Computed values

MoReS$_{3}$Se (No. 156) / PBE+D3(BJ) / average volume per atom: 17.8 Å3/atom